Calculated properties

tetragonal SnZnO₂ (P4mm, No. 99)
functional: HSE06@PBE
computed direct band gap: 2.434 eV

Mg3ZnO4 (Pm-3m)
functional: PET-MAD-S 1.6 (machine-learned potential)
V/N: 9.4 Å^3/atom